Simulation summary

VMoN2 (P63/mmc), tungsten substituting for vanadium (W_V), 1-in-8 replacement; r2SCAN+rVV10; density of states within about 0.4 eV of the Fermi energy: 0.288 states/eV per atom
Zn2C (Pnnm); DFT (r2SCAN); density of states within about 0.4 eV of the Fermi energy: 0.090 states/eV per atom
Ti2VN3 (I4/mmm); BLYP; density of states within about 0.4 eV of the Fermi energy: 0.579 states/eV per atom
Hf3Zr3C2N2 (P1); DFT-LDA; density of states within about 0.4 eV of the Fermi energy: 0.508 states/eV per atom
CoCuAl3 (P3m1), gold substituting for copper (AuCu), 1-in-6 replacement; DFT (PBEsol); density of states within about 0.4 eV of the Fermi energy: 0.312 states/eV per atom
WMo2 (C2/m), niobium substituting for molybdenum (NbMo) (next to 4 Mo and 4 W), 1-in-24 replacement; DFT (r2SCAN); density of states within about 0.4 eV of the Fermi energy: 0.520 states/eV per atom
TaWSe4 (P-6m2); r2SCAN+rVV10; density of states within about 0.4 eV of the Fermi energy: 0.347 states/eV per atom
TaSiC2 (P63mc), antimony substituting for tantalum (SbTa), with 25% antimony; DFT (PBE); density of states within about 0.4 eV of the Fermi energy: 0.252 states/eV per atom
double perovskite Ba2CaOsO6; DFT (r2SCAN); density of states within about 0.4 eV of the Fermi energy: 0.311 states/eV per atom; spin polarization around the Fermi energy: 99.50 %; largest atomic spin magnetic moment: 0.973 μ_B
Fe (iron) (Cmcm); DFT (PBEsol) (remark: doubtful); density of states within about 0.4 eV of the Fermi energy: 1.268 states/eV per atom; Drude ħω_p (rms average over x, y and z): 7.057 eV; orientation-averaged ρλ product: 4.081 10⁻¹⁶ Ω m² [expt.: Fe (Im-3m): plasma energy 3.94 eV (from infrared Drude fit, optical)]
MoIr3 (Pm-3m), neutral iridium vacancy (VIr), 32-atom simulation cell; DFT (PBEsol); density of states within about 0.4 eV of the Fermi energy: 0.769 states/eV per atom
CuRu3 (Pm-3m); DFT (PBE); density of states within about 0.4 eV of the Fermi energy: 1.326 states/eV per atom; spin polarization around the Fermi energy: 5.63 %; largest atomic spin magnetic moment: 0.457 μ_B
ZrMoN2 (P3m1), -0.5% biaxial strain in the (0001) plane, indexed on the ordered cell; DFT-LDA; density of states within about 0.4 eV of the Fermi energy: 0.494 states/eV per atom
D019 yttrium trialuminide (P63/mmc); rev-vdW-DF2; density of states within about 0.4 eV of the Fermi energy: 0.332 states/eV per atom
ordered SnS1.5Te0.5 (Ima2), bismuth substituting for tin (BiSn) (next to 4 S and 2 Te), with 25% bismuth; DFT-LDA; density of states within about 0.4 eV of the Fermi energy: 0.291 states/eV per atom
Ge2Si4C (Cm), magnesium substituting for silicon (MgSi) (site 1 of 8), 1-in-16 replacement; DFT-LDA; density of states within about 0.4 eV of the Fermi energy: 0.130 states/eV per atom
NbTi3O8 (Cmmm), indium substituting for titanium (InTi) (site 2 of 2), 1-in-6 replacement; SCAN; density of states within about 0.4 eV of the Fermi energy: 0.404 states/eV per atom
TaWS3Te (P3m1), nitrogen substituting for sulfur (NS) (site 3 of 3), with 3.7% nitrogen; PBE+D3(BJ); density of states within about 0.4 eV of the Fermi energy: 0.383 states/eV per atom
β-tin silicon, neutral interstitial nitrogen atom (N_i), 32-atom simulation cell; GFN1-xTB (tight binding); density of states within about 0.4 eV of the Fermi energy: 0.524 states/eV per atom
LaRu2Al2B (P4/mmm); DFT (PBE); density of states within about 0.4 eV of the Fermi energy: 0.417 states/eV per atom
L21 MnFe2Al; DFT (r2SCAN) (remark: not the ground state); density of states within about 0.4 eV of the Fermi energy: 0.977 states/eV per atom; spin polarization around the Fermi energy: -45.16 %; largest atomic spin magnetic moment: 2.704 μ_B
A15 Nb3Ga (Pm-3n), Cd substituting for Ga, 25% Cd; PW91; density of states within about 0.4 eV of the Fermi energy: 1.201 states/eV per atom
PtCuAl3 (P3m1); DFT (PBEsol); density of states within about 0.4 eV of the Fermi energy: 0.210 states/eV per atom
NbWTe4 (Pmn21); DFT (PBE); density of states within about 0.4 eV of the Fermi energy: 0.370 states/eV per atom
Ti2CN (Pmmn), neutral carbon vacancy (VC), 32-atom simulation cell; DFT (r2SCAN); density of states within about 0.4 eV of the Fermi energy: 0.311 states/eV per atom
Be3Mg (P-6m2); DFT (PBE); density of states within about 0.4 eV of the Fermi energy: 0.156 states/eV per atom
C15 YIr2 (Fd-3m), cobalt substituting for iridium (CoIr), 1-in-16 replacement; DFT (r2SCAN); density of states within about 0.4 eV of the Fermi energy: 0.732 states/eV per atom
HfB2 (hafnium diboride) (Cmmm); RPBE; density of states within about 0.4 eV of the Fermi energy: 0.092 states/eV per atom
SnCdSeTe (R3m), indium substituting for tin (InSn), 1-in-7 replacement; rVV10; density of states within about 0.4 eV of the Fermi energy: 0.220 states/eV per atom
schreibersite (triiron phosphide), sulfur substituting for phosphorus (SP), with 25% sulfur; PW91; density of states within about 0.4 eV of the Fermi energy: 0.839 states/eV per atom; spin polarization around the Fermi energy: -42.12 %; net μ_spin per cell: 24.51 μ_B; largest atomic spin magnetic moment: 2.377 μ_B
ScBC (P63/mmc), neutral B vacancy, 24-atom cell; DFT-LDA; density of states within about 0.4 eV of the Fermi energy: 0.232 states/eV per atom
B1 scandium mononitride, neutral nitrogen vacancy (VN), 32-atom simulation cell; DFT (PBEsol); density of states within about 0.4 eV of the Fermi energy: 0.148 states/eV per atom